DFT results

## trigonal MgCdZn4Se6 (P3m1)
SevenNet-l3i5 (machine-learned potential) results
elastic stiffness constant C44: 14.84 GPa
Poisson's ratio (Voigt–Reuss–Hill average): 0.344
speed of sound (longitudinal, polycrystalline): 3.930 km s⁻¹
isotropic aggregate VS: 1.916 km s⁻¹
Debye characteristic temperature from elastic data: 218.5 K